Calculated properties

Ba2CaO6Os [Fm-3m] | Meep, on r²SCAN | ER of the wire-grid polarizer (WGP) at 365 nm: 12.8 dB | optical transmission through the wire-grid polarizer (WGP) at 365 nm: 73 %
AsCuZr2 [P21/m] | Meep, on r²SCAN | ER of the wire-grid polarizer (WGP) at 365 nm: 32.7 dB | optical transmission through the wire-grid polarizer (WGP) at 365 nm: 64 %
Cu4HgSc [F-43m], gap: HSE06, wavelength: 365, period: 100, width: 30, height: 150 | Meep, on PBEsol | ER of the wire-grid polarizer (WGP) at 365 nm: 26.2 dB | optical transmission through the wire-grid polarizer (WGP) at 365 nm: 66 %
Fe4HfTa [P-3m1] | Meep, on r²SCAN | ER of the wire-grid polarizer (WGP) at 365 nm: 31.5 dB | optical transmission through the wire-grid polarizer (WGP) at 365 nm: 66 %
MoNbS4 [P-6m2] | Meep, on r²SCAN | ER of the wire-grid polarizer (WGP) at 365 nm: 27.3 dB | optical transmission through the wire-grid polarizer (WGP) at 365 nm: 66 %
Nb4Si5V2 [Ibam] | Meep, on r²SCAN | ER of the wire-grid polarizer (WGP) at 365 nm: 34.0 dB | optical transmission through the wire-grid polarizer (WGP) at 365 nm: 65 %
Bi2ZnO5 [Pbca] | Meep, on r²SCAN with the gap of HSE06 | ER of the wire-grid polarizer (WGP) at 365 nm: 8.9 dB | optical transmission through the wire-grid polarizer (WGP) at 365 nm: 77 %
O2PbPr2 [I4/mmm] | Meep, on r²SCAN | ER of the wire-grid polarizer (WGP) at 365 nm: 20.4 dB | optical transmission through the wire-grid polarizer (WGP) at 365 nm: 69 %
Zn4V2O9 [P21] | Meep, on r²SCAN+U with the gap of HSE06 | ER of the wire-grid polarizer (WGP) at 365 nm: 0.0 dB | optical transmission through the wire-grid polarizer (WGP) at 365 nm: 96 %
CuV2 [I4/mmm], gap: HSE06, wavelength: 365, period: 100, width: 30, height: 150 | Meep, on r²SCAN | ER of the wire-grid polarizer (WGP) at 365 nm: 34.2 dB | optical transmission through the wire-grid polarizer (WGP) at 365 nm: 67 %
Ca2NaO6Os [P21/c] | Meep, on r²SCAN | ER of the wire-grid polarizer (WGP) at 365 nm: 16.8 dB | optical transmission through the wire-grid polarizer (WGP) at 365 nm: 63 %
anti-Ruddlesden–Popper Bi2Ca4O, gap: G0W0, wavelength: 365, period: 100, width: 30, height: 150 | Meep, on r²SCAN+rVV10 with the gap of G0W0@r²SCAN | ER of the wire-grid polarizer (WGP) at 365 nm: 19.9 dB | optical transmission through the wire-grid polarizer (WGP) at 365 nm: 70 %
C5In4Nb2 [R-3m] | Meep, on r²SCAN | ER of the wire-grid polarizer (WGP) at 365 nm: 29.8 dB | optical transmission through the wire-grid polarizer (WGP) at 365 nm: 65 %
TaNiAl [Amm2] | Meep, on r²SCAN | ER of the wire-grid polarizer (WGP) at 365 nm: 28.7 dB | optical transmission through the wire-grid polarizer (WGP) at 365 nm: 65 %
FeGeHf [P-62m] | Meep, on r²SCAN | ER of the wire-grid polarizer (WGP) at 365 nm: 29.5 dB | optical transmission through the wire-grid polarizer (WGP) at 365 nm: 65 %
CuGa3Hf2 [P3m1] | Meep, on r²SCAN | ER of the wire-grid polarizer (WGP) at 365 nm: 40.0 dB | optical transmission through the wire-grid polarizer (WGP) at 365 nm: 63 %
CS2Tb4 [Cmmm] | Meep, on r²SCAN | ER of the wire-grid polarizer (WGP) at 365 nm: 14.0 dB | optical transmission through the wire-grid polarizer (WGP) at 365 nm: 67 %
Cu3Ir4O12 [Im-3] | Meep, on r²SCAN | ER of the wire-grid polarizer (WGP) at 365 nm: 14.3 dB | optical transmission through the wire-grid polarizer (WGP) at 365 nm: 70 %
MgTiIn2 [P4/mmm], gap: HSE06, wavelength: 365, period: 100, width: 30, height: 150 | Meep, on PBEsol | ER of the wire-grid polarizer (WGP) at 365 nm: 41.3 dB | optical transmission through the wire-grid polarizer (WGP) at 365 nm: 64 %
Ba3DyIrO9Ru [P63mc] | Meep, on r²SCAN with the gap of HSE06 | ER of the wire-grid polarizer (WGP) at 365 nm: 5.9 dB | optical transmission through the wire-grid polarizer (WGP) at 365 nm: 72 %
AlO9V3 [C2/c] | Meep, on r²SCAN+U with the gap of HSE06 | ER of the wire-grid polarizer (WGP) at 365 nm: 0.1 dB | optical transmission through the wire-grid polarizer (WGP) at 365 nm: 96 %
ErMgTl [P-62m] | Meep, on r²SCAN | ER of the wire-grid polarizer (WGP) at 365 nm: 27.2 dB | optical transmission through the wire-grid polarizer (WGP) at 365 nm: 68 %
Cu2Gd2Sn [P4/mbm] | Meep, on r²SCAN | ER of the wire-grid polarizer (WGP) at 365 nm: 26.9 dB | optical transmission through the wire-grid polarizer (WGP) at 365 nm: 65 %
BaMo2O6Sr [Fm-3m] | Meep, on r²SCAN | ER of the wire-grid polarizer (WGP) at 365 nm: 0.7 dB | optical transmission through the wire-grid polarizer (WGP) at 365 nm: 93 %
B2Ru2Th [Fddd] | Meep, on r²SCAN | ER of the wire-grid polarizer (WGP) at 365 nm: 38.6 dB | optical transmission through the wire-grid polarizer (WGP) at 365 nm: 64 %
BiO10V5 [P1] | Meep, on r²SCAN+U with the gap of HSE06 | ER of the wire-grid polarizer (WGP) at 365 nm: 10.4 dB | optical transmission through the wire-grid polarizer (WGP) at 365 nm: 76 %
Ba2V3O9 [P21] | Meep, on r²SCAN with the gap of HSE06 | ER of the wire-grid polarizer (WGP) at 365 nm: 0.0 dB | optical transmission through the wire-grid polarizer (WGP) at 365 nm: 96 %
Cr2F5 [C2/c] | Meep, on r²SCAN with the gap of HSE06 | ER of the wire-grid polarizer (WGP) at 365 nm: 1.7 dB | optical transmission through the wire-grid polarizer (WGP) at 365 nm: 86 %
SmCu3Fe4O12 [Im-3], gap: HSE06, wavelength: 365, period: 100, width: 30, height: 150 | Meep, on r²SCAN+U with the gap of HSE06 | ER of the wire-grid polarizer (WGP) at 365 nm: 8.7 dB | optical transmission through the wire-grid polarizer (WGP) at 365 nm: 73 %
Fe2P-type Pd2Si | Meep, on r²SCAN | ER of the wire-grid polarizer (WGP) at 365 nm: 25.7 dB | optical transmission through the wire-grid polarizer (WGP) at 365 nm: 66 %
Hf7N8 [P-1] | Meep, on r²SCAN | ER of the wire-grid polarizer (WGP) at 365 nm: 6.3 dB | optical transmission through the wire-grid polarizer (WGP) at 365 nm: 76 %
NaDyPb6 [P4/mmm] | Meep, on r²SCAN | ER of the wire-grid polarizer (WGP) at 365 nm: 23.4 dB | optical transmission through the wire-grid polarizer (WGP) at 365 nm: 71 %